Simulation summary

| crystal | symmetry | functional | near-Fermi-level density of states (DOS, window half-width ≈ 0.4 eV) [states/eV per atom] | ΔE_mix vs. Cmm2 BAl3Sb2As2 and Cmm2 BIn3Sb2As2 [meV atom⁻¹] |
|---|---|---|---|---|
| orthorhombic B2AlIn5Sb4As4 | Imm2 | r2SCAN | 0.087 | 9.409 |